Calculated properties

According to PBEsol, a thin film exposing the (100) face of RuNi (parent-cubic {111} orientation, thickness of about 8 Å, with replacement of the outermost nickel by copper) has a WF of 4.88 eV. According to PW91, a (110) film of PtAu (about 12 Å thick ({100} on the underlying cubic axes), with Hg for the outermost Au) has a WF of 5.04 eV.